Computed values

| Formula | Space group | System | Method | Result |
|---|---|---|---|---|
| Fe₆CoNi | Amm2, no. 38 | biaxially strained by +1% in the (001) plane | revPBE | DOS within ~0.2 eV of EF 0.925 states/eV per atom; spin polarisation in the vicinity of the Fermi level -41.59 %; largest local magnetic moment (spin contribution) 2.607 μ_B |
| VTi₃Si₃Ge | Pm, no. 6 | - | GGA-PBEsol | DOS within ~0.2 eV of EF 0.538 states/eV per atom |